beta-HgS by PBEsol (remark: doubtful) -> ΔE_f -0.18 eV/atom; vs experiment: formation enthalpy -53.6 kJ/mol (black, cubic)